At the r2SCAN level, interstitial oxygen close to the interface of amorphous Al2O3 with the (001) face of In2O3 in the bixbyite structure (2.7 Å into the amorphous Al2O3 from interface 2, bonded to 1 Al + 1 In + 1 O at charge +2, bonded to 3 Al at charge -2) (remark: one site in one model; one charge is only metastable; the defect moves or rebonds away from this site; not converged with the cell's size; its depth differs with its charge; the same calculation in HSE06 missed its lab check) shows a transition level above valence band of bixbyite In2O3 (0/-2) of 1.91 eV and a transition level above valence band of bixbyite In2O3 (-1/-2) of 1.98 eV.